* As$_{3}$GaIn$_{3}$Sb [P4/mmm, tetragonal]: HSE06 DOS near E$_{F}$ (about ±0.2 eV) 0.432 states/eV per atom
* ScP [P63/mmc], started as NiAs type: HSE06 DOS near E$_{F}$ (about ±0.2 eV) 0.071 states/eV per atom
* Ga$_{2}$Pu [P6/mmm, hexagonal], +2.25% biaxial strain in the (11-20) plane, other dimensions held: WC DOS near E$_{F}$ (about ±0.2 eV) 1.939 states/eV per atom, mean carrier speed at the Fermi energy 1.461 10⁵ m/s, electron spin polarization in an energy window around E$_{F}$ 69.15 %, largest local spin magnetic moment μ$_{spin}$ 5.016 μ_B
* Co$_{5}$PtTiW [Pmm2, orthorhombic]: mBEEF DOS near E$_{F}$ (about ±0.2 eV) 0.758 states/eV per atom